DFT results

The reaction B-N + HBr → B-Br + H-N of one molecule with one B-N bond in SiBCN glass (H atomic fraction 8%, model stoichiometry Si28B24N54C8H10) (at one 1.45 Å bond picked for a low transition state, with the attacked B bonded to 3 N, and the leaving N to 1 H and 2 B at angles of 104° and 118° to the bond, before the molecule comes) was studied in r2SCAN+rVV10 (remark: the glass is a bond-switching model), where its Bader atomic charge Q of the attacked boron centre equals 2.28 e and its q_Bader(leaving N) equals -2.00 e.
The reaction B-O + CH3OH → B-OCH3 + H-O of one molecule with one B-O bond in borophosphosilicate glass with three B and two P to 14 Si (modelled as Si28B6P4O75) (at one 1.35 Å bond picked for a low product, with the attacked B bonded to 3 O, and the leaving O to 1 B and 1 Si at an angle of 155° to the bond, at the transition state) was studied in r2SCAN+rVV10 (remark: the glass is a bond-switching model; a higher saddle may lie on the way), where its Bader atomic charge Q of the attacked boron centre equals 2.44 e, its q_Bader(leaving O) equals -1.53 e, its Bader charge of the molecule-derived O equals -1.34 e and its Bader charge on the transferred H atom equals 0.66 e.